{"formula": "Sr2PbO3", "sg": "C2", "xc": "HSE06", "computed band gap [eV]": 3.41}
{"formula": "La4BiO4(SO4)(OH)S2", "sg": "Pc, #7", "xc": "HSE06", "computed band gap [eV]": 3.00}
{"formula": "Sr3SnCl8", "sg": "I4/mmm, #139", "xc": "HSE06", "computed band gap [eV]": 4.66}
{"formula": "Sm3WO6(BO3)", "sg": "P63", "xc": "HSE06", "remark": "4f levels left out", "computed band gap [eV]": 4.88}